DFT results

Within HSE, a C(Ga) center in zincblende GaP (charge -1, C relaxed off the site) (remark: from a small supercell, whose images affect the defect strongly) is found to have a distance from C to P (the 3 nearest P among the neighbors of C and of its starting site) of 1.83 Å, a stretching force constant between C and P (the 3 nearest P among the neighbors of C and of its starting site) of 11.5 eV/Å², a distance from C to P (the 4th nearest P among the neighbors of C and of its starting site) of 3.11 Å and a stretching force constant between C and P (the 4th nearest P among the neighbors of C and of its starting site) of 0.8 eV/Å².
Within HSE, a C(Al) center in zincblende AlP (F-43m) (charge +1) is found to have a distance from C to P (the 4 nearest P) of 1.98 Å and a stretching force constant between C and P (the 4 nearest P) of 5.1 eV/Å².